Calculated properties

crystal; symmetry; method; incompressibility [GPa]
rhombohedral KSScSe; No. 160; r²SCAN+rVV10; 51
rhombohedral B₂HoN₄Nd; No. 155; DFT (r2SCAN); 166
monoclinic CsDySe₃Sr; No. 14; DFT (r2SCAN); 37
triclinic Si₉Y₄; No. 1; r²SCAN+rVV10; 85
orthorhombic Ba₃Ca₂Ge₃; No. 63; DFT (r2SCAN); 28
hexagonal CoScSi; No. 189; DFT (r2SCAN); 124
orthorhombic Nb₁₄O₁₇; No. 65; DFT (r2SCAN); 216
Dy(IO3)3; P21/c; DFT (r2SCAN); 29
Fe5Al6; Immm; DFT (r2SCAN); 129
Ni6IrZn3Ga2; Pmmm; DFT (r2SCAN); 191
orthorhombic Pr₂S₂Se; No. 62; r²SCAN+rVV10; 78
trigonal Co₃IrNi₈Sb₁₂; No. 162; DFT (r2SCAN); 127
Ba2PbUO6; P21/c; DFT (r2SCAN); 98
cubic La₆N₈Ta; No. 225; DFT (r2SCAN); 127
monoclinic Lu₂O₁₀Rb₂Ti₃; No. 7; DFT (r2SCAN); 89
VReSi4; P6422; DFT (r2SCAN); 225
orthorhombic Ba₂Ge₂Ni; No. 57; DFT (r2SCAN); 38
Nd2Ge3O9; P-1; DFT (r2SCAN); 155
Co3GeSi2; P21; DFT (r2SCAN); 219
MoO2; Pbcn; r²SCAN+U; 238
orthorhombic As₂CsSe₃; No. 62; r²SCAN+rVV10; 18
KAgSe; P4/nmm; r²SCAN+rVV10; 34
orthorhombic C₂NRe₆; No. 63; DFT (r2SCAN); 424
triclinic Cs₇InSe₁₆Zn₁₂; No. 1; r²SCAN+rVV10; 28
Ti6N5; C2/m; DFT (r2SCAN); 247
Li3MgMnAl3O8; R-3m; r²SCAN+U; 160
rhombohedral BrClTi; No. 160; r²SCAN+rVV10; 21
Co4IrPt4; Cmcm; DFT (r2SCAN); 235
tetragonal INdS; No. 129; r²SCAN+rVV10; 49
orthorhombic Mg₄NaTi; No. 51; r²SCAN+rVV10; 37
GaSbO4; P21212; DFT (r2SCAN); 210
triclinic CaLiLu₃₁O₄₆; No. 1; DFT (r2SCAN); 151